DFT-PBEsol gives rhombohedral CsSbTe2 (R3m) a density of 5.538 g/cm^3, a mean distance to the closest neighbouring atom of 3.248 Å, a lattice constant a of 4.474 Å, a length of lattice vector c of 26.46 Å and a mean Cs-site bond distance (CN = 6) of 3.758 Å. DFT-r2SCAN gives orthorhombic Au3InSb2 (Cmcm) (-1% uniaxial strain along [100]) an electronic density of states near the Fermi level (within about 0.4 eV) of 0.357 states/eV per atom, a strain energy per atom of 0.280 meV/atom and a uniaxial tensile stress (negative in compression) of -0.387 GPa. DFT-r2SCAN predicts that monoclinic Ba2LuBiAu2Te6 (C2/m) has an average electron effective mass of 0.33 m₀. DFT-PBEsol gives monoclinic Pb7SnS6Se2 (P2/m) (-1.5% biaxial strain in the (100) plane) a strain energy per atom of 3.705 meV/atom and a direction-averaged in-plane stress σ_ip (positive for tension) of -1.556 GPa. optB88-vdW gives HgSbAs (P3m1) (remark: doubtful: it includes the strain energy of another functional's geometry) a formation energy from the elements of -0.05 eV per atom. MACE-MPA-0 (machine-learned potential) gives monoclinic Nb4CoNi3Si4 (Pm) a bulk modulus K of 216 GPa. DFT-PBEsol predicts that monoclinic Si5GeN8 (Cc) (remark: doubtful) has a reciprocal of the direction-averaged inverse hole effective mass of 1.368 m₀. DFT-r2SCAN gives monoclinic Ca2RuNbO6 (C2/m) an electronic density of states near the Fermi level (within about 0.2 eV) of 0.238 states/eV per atom, a spin polarisation of the electronic states near the Fermi level of -99.69 % and a highest spin moment of any atom of 0.818 Bohr magnetons. HSE06+D3 predicts that trigonal Y2H2BrI3 (P3m1) (P3m1 order with 20% unlike pairs) has a theoretical energy gap of 3.89 eV. DFT (LDA) predicts that cubic HfZrMn4 (F-43m) (spins parallel) has a net magnetic moment μ of 0.36 μB per atom. DFT-r2SCAN gives monoclinic TlNaZn3O4 (Cm) a formation energy from the elements of -1.43 eV per atom. DFT-r2SCAN gives orthorhombic Nb3MoAl4 (Amm2) an electronic density of states near the Fermi level (within about 0.4 eV) of 0.674 states/eV per atom. DFT-PBEsol predicts that rhombohedral Zn2SbFe3O8 (R-3m) has an elastic tensor component C13 of 115.8 GPa, an elastic tensor component C33 of 325.7 GPa, an elastic tensor component C44 of 54.28 GPa, a highest spin moment of any atom of 3.640 Bohr magnetons, a Poisson's ratio (Voigt–Reuss–Hill average) of 0.346 and a longitudinal wave speed c_L in a polycrystal of 6.363 km s⁻¹. DFT-r2SCAN gives orthorhombic Mn3Fe2Co2 (Fmmm) (at 6 GPa) (remark: doubtful: the run may have ended in a false, metastable or unconverged electronic or spin state) a lattice constant a of 2.741 Å, a b of 4.030 Å, a length of lattice vector c of 28.09 Å, a density of 8.444 g/cm^3, a mean distance to the closest neighbouring atom of 2.415 Å and a shortest center-to-vertex distance in the Fe coordination polyhedron of 2.406 Å. DFT (LDA) predicts that tetragonal UNiP2 (P4/nmm) (+1% biaxial strain in the (001) plane) has an electronic density of states near the Fermi level (within about 0.2 eV) of 1.348 states/eV per atom, a spin polarisation of the electronic states near the Fermi level of 61.82 % and a highest spin moment of any atom of 0.880 Bohr magnetons. PET-OMat-S (machine-learned potential) predicts that trigonal Ba2GeTe3 (P-3m1) (on the lattice of Ba2SnTe3) has a Voigt–Reuss–Hill shear modulus of 16.28 GPa, a VRH Young's modulus of 40.17 GPa, an elastic tensor component C11 of 44.26 GPa, an elastic tensor component C12 of 11.33 GPa, an elastic tensor component C13 of 18.01 GPa and an elastic tensor component C33 of 43.73 GPa. DFT-r2SCAN predicts that tetragonal CoPt2Ni3Si6 (P4mm) (+1% uniaxial strain along [110], other dimensions held) has a mean distance to the closest neighbouring atom of 2.322 Å, a shortest center-to-vertex distance in the Co coordination polyhedron of 2.223 Å and a distance from cobalt to the furthest atom in its first coordination sphere of 2.457 Å. SCAN+rVV10 predicts that monoclinic BaZrTi2O7 (C2) has a V/N of 15.1 A^3/atom. DFT-r2SCAN gives tetragonal CsTlSe (P4/nmm) a median optical transition energy of 4.018 eV. WC predicts that Sc3SnP2 (P63/mmc) has an electronic density of states near the Fermi level (within about 0.4 eV) of 0.283 states/eV per atom. PBEsol+SOC gives triclinic MnAu2Ag6 (P-1) a net magnetic moment μ of 0.47 μB per atom. DFT-r2SCAN gives tetragonal MgLi2TiS4 (I-42m) a lowest zone-center optical phonon frequency (negative if imaginary) of 117.5 cm-1. DFT-HSE06 predicts that MgCdZn5O7 (R3m) has a theoretical energy gap of 1.95 eV. BLYP predicts that cubic IrSi2 (Fm-3m) has a formation energy from the elements of -0.35 eV per atom.